Computed values

formula; space group; functional; remark; alloy formation enthalpy from the Fm-3m parent compounds Li2O and Li2S [meV/atom]
Li4SO; P4/mmm; PBEsol; doubtful: the cell and its end members may not have kept one structure; 123.6